DFT results

derived from the RPA on a second structure type (on r2SCAN's orbitals) predicts that galena (PbS) (Fm-3m) has an unsigned energy difference vs. the zinc blende polymorph (RPA) of 316 meV atom⁻¹.